First-principles data

PBEsol gives manganese occupying nickel sites at a Σ7 (321)/[1̄11] symmetrical tilt boundary in NiAl with the CsCl structure (segregant areal density 1.09 nm^-2) (remark: not checked against measurements) a segregation energy relative to the equivalent site in bulk NiAl (negative if bound), most stable site of -0.26 eV.